DFT results

SiO2 on the polar faces of 4H-SiC (model 4), C atom (bonded to 3 Si at 1.76 to 1.77 Å; 3.2 Å from the defect's centre; 1.5 Å into the 4H-SiC from the interface at the Si face (0001) of 4H-SiC) at a regular C-C bond with added H (charge -1; 0.5 Å into the 4H-SiC from the interface at the Si face (0001) of 4H-SiC) in a stack; hybrid DFT (HSE06) (remark: one small model of the interface; the named bond stays whole, and another breaks); ground-state C partial charge from intrinsic atomic orbitals: -1.26 e
Al2O3 on 4H-SiC(0001), C atom (bonded to 3 Si at 1.86 to 1.88 Å and 1 Al at 2.12 Å; 2.9 Å from the defect's centre; 0.8 Å into the 4H-SiC from the interface at the C face (000-1) of 4H-SiC) at a C dangling bond (backed by three Si) (charge -1; 0.9 Å into the 4H-SiC from the interface at the C face (000-1) of 4H-SiC) in a stack; hybrid DFT (HSE06) (remark: one small model of the interface); ground-state C partial charge from intrinsic atomic orbitals: -1.08 e
all-amorphous Al₂O₃-on-InGaZn₄O₇ stack, added C atom (bonded to 5 Zn at 1.98 to 2.13 Å; 1.9 Å into the amorphous InGaZn4O7 from the interface) at C on O's site with added H (charge 0; spin moment 1 μB; 1.4 Å into the amorphous InGaZn4O7 from the interface) in a stack; hybrid DFT (HSE06) (remark: one small model of the interface; includes a wider rearrangement of the stack; a lower structure may be missing); ground-state C partial charge from intrinsic atomic orbitals: -1.82 e